Computed values

Task: estimate the rev-vdW-DF2//r²SCAN+rVV10 result for the reaction CH3* + H* → CH4(g) (recombinative desorption) at two neighbouring rebonded atoms at a step's foot (Si-CH3 and Si-H) on otherwise clean Si(001)-2×1 with rebonded SB steps (4.73 nm² cell) (remark: r2SCAN+rVV10 missed its lab check on barriers; a structure isn't fully relaxed; its electronic state is in doubt; the steps were kept buckled, though a level form with spins is lower in some methods).
Answer: activation energy E_a 2.84 eV

Task: estimate the RPBE//r²SCAN+rVV10 result for the etch step (*NH)(*O)2SiF + HF(g) → (*O)2SiF2···*NH2 (HF adding across the Si-N back bond; NH in place of one of the site's O neighbours) on hydroxylated (101) surface of α-cristobalite SiO2 with 4.9 single silanol groups nm⁻² (A = 1.63 nm² per surface cell) (remark: r2SCAN+rVV10 missed its lab check on barriers).
Answer: activation energy from the adsorbed state 1.07 eV, apparent activation barrier relative to the separated reactants 0.81 eV and reverse barrier 0.68 eV